Calculated properties

crystal; theory; γ_int [J m⁻²]
Zr2Ag/c-BN (001); r²SCAN; 2.17
Y3Si5/AlSb (110); r²SCAN; -0.16